According to HSE06, hexagonal Ag₂ZnPt [P6̄m2, hexagonal] (in the PtAuAg₂ lattice) has a theoretical E_gap of 0.00 eV.
According to LAK, monoclinic Sn₃ScC₃N [Pm, monoclinic] (in the GaSn₃C₃N lattice) has a theoretical E_gap of 2.22 eV.
As measured, SnMgO3 (phase not stated) has an optical gap of 3.38 eV (film, direct allowed, spray-deposited from 1:1 Mg:Sn solution, annealed at 500 C, Tauc plot). At the HSE06 level, orthorhombic SnMgO₃ [Imma, orthorhombic] shows a theoretical E_gap of 3.12 eV.
According to optPBE-vdW, monoclinic RuNb₃CN₃ [Pm, monoclinic] (in the Mo₃RuCN₃ lattice) has a theoretical E_gap of 0.00 eV.